DFT results

r²SCAN run on HfZr3N4 (hafnium zirconium nitride) (space group Pmmm), O on the N site (site 3 of 3), substituted fraction x = 1/16 finished: N(E) within ~0.4 eV of EF = 0.311 states/eV per atom
r²SCAN run on LiMg7 (space group P-6m2) finished: N(E) within ~0.4 eV of EF = 0.338 states/eV per atom
rSCAN run on bcc niobium metal (remark: doubtful) finished: N(E) within ~0.4 eV of EF = 1.361 states/eV per atom
LDA run on In2AlNSb2 (space group P3m1), neutral In vacancy (4-fold site), 24-atom cell finished: N(E) within ~0.4 eV of EF = 0.310 states/eV per atom
PBEsol run on B2 ScCu (space group Pm-3m), W on the Sc site, substituted fraction x = 1/16 finished: N(E) within ~0.4 eV of EF = 0.864 states/eV per atom
PBEsol run on lacunar spinel GaTa4Se8, Nb on the Ta site, x_Nb = 6.25% (remark: doubtful: the cells may differ in a second way, such as a distortion that only some of them made, so their differences needn't come from the stated change) finished: N(E) within ~0.4 eV of EF = 0.374 states/eV per atom
PBE run on Be6P2BiAs (space group Fmm2) finished: N(E) within ~0.4 eV of EF = 0.077 states/eV per atom, shear modulus (VRH average) = 51.97 GPa, Young's modulus E in the Hill approximation = 127.8 GPa, maximum zone-centre vibrational frequency of the computational cell = 555.2 cm^-1, Poisson's ratio νH in the Hill approximation = 0.229, aggregate compressional wave velocity VP = 5.805 km/s
rev-vdW-DF2 run on Ti3TaAl8 (space group Imm2) finished: N(E) within ~0.4 eV of EF = 0.458 states/eV per atom
r²SCAN run on La2Ni4Zn3Ge3 (lanthanum nickel zinc germanide) (space group P6/mmm) finished: N(E) within ~0.4 eV of EF = 0.512 states/eV per atom
r²SCAN run on Cu-Sn compound Cu3Sn (space group P6_3/mmc), Pb on the Sn site, x_Pb = 25% finished: N(E) within ~0.4 eV of EF = 0.276 states/eV per atom
LDA (VWN) run on MoReS4 (molybdenum rhenium sulfide) (space group C2/m) finished: N(E) within ~0.4 eV of EF = 0.409 states/eV per atom
LDA run on Sc-Fe-Co-Rh compound Sc4FeCo3Rh4 (space group P2/m) finished: N(E) within ~0.4 eV of EF = 1.077 states/eV per atom, spin polarisation near the Fermi level = -18.20 %, max. atomic spin moment ms = 2.102 μB
PBE+D3(BJ) run on Pt3Se4Te2 (space group P-3m1), neutral Pt vacancy defect (next to 3 Se and 3 Te), 36 atoms/cell finished: N(E) within ~0.4 eV of EF = 0.360 states/eV per atom
optB88-vdW run on L12 AlCo3 finished: N(E) within ~0.4 eV of EF = 1.530 states/eV per atom, spin polarisation near the Fermi level = -63.58 %, shear modulus (VRH average) = 41.70 GPa, Young's modulus E in the Hill approximation = 116.5 GPa, max. atomic spin moment ms = 1.282 μB, ΔE_mix vs. Fm-3m Al and Fm-3m Co = -201.2 meV atom⁻¹
PBE run on Li-Mg-Bi compound Li4Mg3Bi (space group Im-3m) finished: N(E) within ~0.4 eV of EF = 0.324 states/eV per atom, shear modulus (VRH average) = 18.86 GPa, Young's modulus E in the Hill approximation = 46.24 GPa, maximum zone-centre vibrational frequency of the computational cell = 314.5 cm^-1, Poisson's ratio νH in the Hill approximation = 0.226, aggregate compressional wave velocity VP = 4.120 km/s
LDA run on Sr2TiNbO6 (strontium titanium niobium oxide) (space group P4/mmm), Co on the Ti site, substituted fraction x = 1/4 finished: N(E) within ~0.4 eV of EF = 0.191 states/eV per atom, cell spin magnetic moment = 2.204 μB, max. atomic spin moment ms = 2.219 μB
r2SCAN+rVV10 run on Cu-Al-Zn-Bi compound Cu12AlZnBi2 (space group P-6m2) finished: N(E) within ~0.4 eV of EF = 0.301 states/eV per atom
PBEsol run on HfWTi2O8 (hafnium tungsten titanium oxide) (space group Pmm2), In on the Ti site (site 1 of 2), substituted fraction x = 1/4 (remark: doubtful: the cells may differ in a second way, such as a distortion that only some of them made, so their differences needn't come from the stated change) finished: N(E) within ~0.4 eV of EF = 0.102 states/eV per atom
r²SCAN run on Pd-Zn-Pb compound Pd6ZnPb (space group P4/mmm), Cd on the Pb site, substituted fraction x = 1/4 finished: N(E) within ~0.4 eV of EF = 0.791 states/eV per atom
AM05 run on TaNbC2 (tantalum niobium carbide) (space group Pmma), neutral Nb antisite on the Ta site, 32 atoms/cell finished: N(E) within ~0.4 eV of EF = 0.419 states/eV per atom
PBEsol run on Sn9Si (space group Cm), neutral Sn vacancy (site 5 of 9), 30-atom cell finished: N(E) within ~0.4 eV of EF = 0.307 states/eV per atom
rev-vdW-DF2 run on NbSnS2Se2 (space group P3m1), Ta on the Nb site, substituted fraction x = 1/4 finished: N(E) within ~0.4 eV of EF = 0.366 states/eV per atom
LDA run on CoNiTe2 (cobalt nickel telluride) (space group P-3m1), Sb on the Te site, x_Sb = 16.7% finished: N(E) within ~0.4 eV of EF = 0.821 states/eV per atom
PBE+D3(BJ) run on NbWSe2Te2 (space group P3m1), Sb on the Te site (next to 3 Nb), substituted fraction x = 1/8 finished: N(E) within ~0.4 eV of EF = 0.457 states/eV per atom